DFT results

r2SCAN+rVV10 gives the reaction C6H15OSi* + H* → C6H16OSi at a full inhibitor layer of butyl(dimethylamino)dimethylsilane (bound by SiMe2(nBu)(NMe2) + H* → SiC6H15* + C2H7N; 2.5 per nm²) on amorphous HfO₂ surface bearing 6.7 OH groups per nm² (slab cell with a surface area of 1.19 nm²) (remark: this method missed its lab check on layers' densities and losses; one patch of a glass that a learned potential made) an E_rxn, adsorbed final state of 0.27 eV.